Task: estimate the rev-vdW-DF2 result for SiI3CH3 on Si-terminated C54-TiSi2(111).
Answer: minimum bond length from adsorbed-species iodine to surface titanium 3.17 Å, intra-adsorbate C–H bond length 1.10 Å, intra-adsorbate C–Si bond length 1.87 Å and d_max(Si-I) within the adsorbate 2.53 Å

Q: What does vdW-DF2 give for EtI adsorbed on bare TiN(100) (associative (non-dissociative) adsorption at 0.86 nm⁻²)?
A: The min. d(I–Ti), adsorbate I to surface Ti is 3.26 Å.